Simulation summary

monoclinic CrCO3 (C2/m), u: 7.3, double counting: following, kelvin: 600
functional: PBEsol+DMFT at 600 K with U = 7.3 eV, paramagnetic
paramagnetic DMFT band gap: 3.9 eV
largest long-lived local moment of the paramagnet along a single axis from dynamical mean-field theory: 3.9 Bohr magnetons
largest unscreened (instantaneous) local moment along one axis within DMFT: 3.98 Bohr magnetons

rhombohedral LiMoO3 (lithium molybdenum oxide) (R3c), double counting: following, kelvin: 600
functional: PBEsol+DMFT at 600 K, paramagnetic
paramagnetic DMFT band gap: 0.0 eV
m*/m_band (DMFT): 1.2
Sommerfeld parameter γ per f.u. in dynamical mean-field theory (DMFT): 5.2 mJ/(mol K²)
largest long-lived local moment of the paramagnet along a single axis from dynamical mean-field theory: 0.2 Bohr magnetons
largest unscreened (instantaneous) local moment along one axis within DMFT: 1.62 Bohr magnetons